Calculated properties

Formula & Symmetry & Case & Method & Remark & Formation energy [eV] \\
\hline
InGa$_{6}$P$_{7}$ & R3m, #160 & neutral Ga vacancy (V$_{\mathrm{Ga}}$) (site 6 of 6), vs. pure elements, 42 atoms/cell & PBEsol+D3(BJ) & doubtful: it includes the strain energy of another functional's geometry & 4.59 \\
MgY$_{2}$Ni & P4/mmm, #123 & neutral Mg self-interstitial (Mg$_{\mathrm{i}}$), vs. pure elements, 32 atoms/cell & DFT-PBEsol & - & 1.08 \\
Hf$_{5}$C$_{4}$N & C2/m, #12 & neutral Hf vacancy (V$_{\mathrm{Hf}}$) (next to 4 C and 2 N), vs. pure elements, 30 atoms/cell & SevenNet-l3i5 (machine-learned potential) & - & 6.29 \\
polonium monosulfide & P1, #1 & neutral O in an interstitial position (O$_{\mathrm{i}}$), 24-atom simulation cell, S-rich chemical potentials & DFT (LDA) & doubtful: it includes the strain energy of another functional's geometry & -0.97 \\
TiW$_{3}$N$_{4}$ & Imm2, #44 & neutral N self-interstitial (N$_{\mathrm{i}}$), vs. pure elements, 32 atoms/cell & PET-OMat-S (machine-learned potential) & - & 3.96 \\
Ta$_{2}$Ru & Cmcm, #63 & neutral Ru-on-Ta antisite defect (Ru$_{\mathrm{Ta}}$) (next to 6 Ru and 8 Ta), 36-atom simulation cell, Ru-rich chemical potentials & DFT-HSE06 & doubtful: it includes the strain energy of another functional's geometry & 0.13 \\
CaCuIn & P31m, #157 & neutral Cu vacancy (V$_{\mathrm{Cu}}$) (next to 3 Ca and 6 In), vs. pure elements, 27 atoms/cell & r²SCAN-L & doubtful: it includes the strain energy of another functional's geometry & 0.34 \\
TiNbCAs & P$\bar{3}$m1, #164 & neutral Nb-on-As antisite defect (Nb$_{\mathrm{As}}$), vs. pure elements, 32 atoms/cell & DFT-PBEsol & - & 3.91 \\
Zr2Pd2Cu2GaAl & P-4m2 & neutral Al-on-Ga antisite, 32-atom cell, from the pure elements & DFT-r2SCAN & - & -0.31 \\
Au$_{6}$Cu$_{3}$Ga$_{2}$ & P$\bar{1}$, #2 & neutral Au vacancy (V$_{\mathrm{Au}}$) (next to 6 Au, 4 Cu and 2 Ga), vs. pure elements, 33 atoms/cell & DFT-PBEsol & - & 0.51 \\
Zr$_{5}$Pb$_{3}$As & P6$_{3}$/mcm, #193 & neutral Zr vacancy (V$_{\mathrm{Zr}}$) (8-fold site), vs. pure elements, 36 atoms/cell & DFT-PBEsol & - & 2.39 \\
ScPtZn & Cmcm, #63 & neutral B in an interstitial position (B$_{\mathrm{i}}$), vs. pure elements, 36 atoms/cell & MACE-MPA-0 (machine-learned potential) & - & 1.34 \\
PbCd$_{3}$Se$_{2}$Te$_{2}$ & Pm, #6 & neutral Te vacancy (V$_{\mathrm{Te}}$) (next to 4 Cd), vs. pure elements, 32 atoms/cell & PET-OMat-S+D3(BJ) (machine-learned potential) & - & 2.34 \\
CaPdSeO$_{6}$ & P312, #149 & neutral H in an interstitial position (H$_{\mathrm{i}}$), vs. pure elements, 27 atoms/cell & AM05 & doubtful: it includes the strain energy of another functional's geometry & 0.12 \\
scandium monogermanide & Pnma, #62 & neutral Ge self-interstitial (Ge$_{\mathrm{i}}$), 32-atom simulation cell, Sc-rich chemical potentials & DFT-PBEsol & - & 4.85 \\
LaAgCdP2 & P3m1 & neutral P-on-Cd antisite, 30-atom cell, from the pure elements & DFT-r2SCAN & - & 2.73 \\
TiMo$_{3}$Se$_{8}$ & P$\bar{6}$m2, #187 & neutral Ti self-interstitial (Ti$_{\mathrm{i}}$), vs. pure elements, 36 atoms/cell & r²SCAN+D3(BJ) & doubtful: the cells may differ in a second way, such as a distortion that only some of them made, so their differences needn't come from the stated change & -0.65 \\
MgCd$_{5}$S$_{4}$Te$_{2}$ & P3m1, #156 & neutral Te vacancy (V$_{\mathrm{Te}}$) (next to 1 Cd and 3 Mg), vs. pure elements, 36 atoms/cell & DFT-r2SCAN & - & 3.02 \\
Nb2RhS6 & - & neutral S vacancy (site 1 of 3) in a sheet, 45-atom cell, from the pure elements & DFT-PBEsol & - & 2.16 \\
LaHf$_{2}$Ir$_{2}$ & I4/mmm, #139 & neutral La self-interstitial (La$_{\mathrm{i}}$), vs. pure elements, 25 atoms/cell & DFT-r2SCAN & - & 3.04 \\
Ga8P5Sb3 & R3 & neutral P vacancy (site 2 of 3), 32-atom cell, from the pure elements & DFT-PBEsol & - & 1.02 \\
SrZrGeO$_{5}$ & C2/c, #15 & neutral Li in an interstitial position (Li$_{\mathrm{i}}$), vs. pure elements, 32 atoms/cell & r²SCAN+D3(BJ) & doubtful: it includes the strain energy of another functional's geometry & 0.76 \\
MgScPdNi & F$\bar{4}$3m, #216 & neutral Pd vacancy (V$_{\mathrm{Pd}}$), vs. pure elements, 32 atoms/cell & DFT-r2SCAN & - & 1.83 \\
ordered Sc$_{0.375}$In$_{0.375}$Al$_{0.25}$N & P3m1, #156 & neutral Al self-interstitial (Al$_{\mathrm{i}}$), vs. pure elements, 32 atoms/cell & DFT-HSE06 & doubtful: it includes the strain energy of another functional's geometry & 4.72 \\